Calculated properties

At the r2SCAN level, YPd2Au4 (I4/mmm) shows a volume of 18.4 Å³/atom.
According to r2SCAN+rVV10, PrP$_3$O$_9$·5H$_2$O (P-1, triclinic) has a G-modulus of 20 GPa and a Young's modulus (Y) of 51 GPa.
According to r2SCAN, Nb$_4$SrO$_6$ (P4/mmm, tetragonal) has a bulk modulus B$_0$ of 207 GPa.
At the r2SCAN+rVV10 level, the (120) CsAsTe$_2$ surface (P2$_1$/c, monoclinic) shows a specific surface energy of 0.25 J m⁻².